Computed values

[LAK on r2SCAN geometries] amorphous In-Ga-Zn oxide (In:Ga:Zn = 1:4:1), Ga atom (bonded to 4 O; 2.35 Å from the defect) at an O vacancy (charge +2; the missing O was bonded to 2 Ga and 1 Zn; nearest metals Zn at 2.0 Å, Ga at 2.4 Å, Ga at 3.0 Å, Zn at 3.5 Å and In at 3.6 Å) (remark: such values missed their lab check; a learned potential made the glass): quadrupole coupling C_Q of ⁷¹Ga = 34.1 MHz
[LAK on r2SCAN geometries] amorphous Ga-Zn oxide (Ga:Zn = 5:1), Ga atom (bonded to 4 O; 2.40 Å from the defect) at interstitial H (charge -1; as a hydroxyl; nearest metals Ga at 2.3 Å, Ga at 2.4 Å, Ga at 2.6 Å, Ga at 2.7 Å and Zn at 3.1 Å) (remark: such values missed their lab check; a learned potential made the glass; metals trap two of the electrons): quadrupole coupling C_Q of ⁷¹Ga = -34.9 MHz
[DFT-r2SCAN] amorphous Ga2O3, Ga atom (bonded to 5 O at 1.81 to 2.18 Å), defect-free, quenched sample 8 (remark: such values missed their lab check; a learned potential made the glass): quadrupole coupling C_Q of ⁷¹Ga = -13.2 MHz, field-gradient asymmetry η = 0.58
[DFT-r2SCAN] a-Ga-Zn-O (cation ratio Ga:Zn = 2:1), Ga atom (bonded to 4 O at 1.82 to 1.86 Å), pristine, quenched model 6 (remark: such values missed their lab check; a learned potential made the glass; the sign means little, as η is near 1): quadrupole coupling C_Q of ⁷¹Ga = 12.7 MHz, field-gradient asymmetry η = 0.95